First-principles data

BaIrNiGa (#160); MACE-MPA-0 (machine-learned potential); bulk modulus: 73 GPa
LaOs2Al2B (#123); DFT-PBEsol; bulk modulus: 161 GPa